HSE06-D3//r2SCAN+rVV10 run on RuO4 adsorbed on α-cristobalite SiO2(101) with 4.9 single silanols per nm², coverage 0.61 per nm², intact (remark: the same calculation in r2SCAN+rVV10 missed its lab check) finished: E_slab+ads − E_slab − E_ads,free = -0.47 eV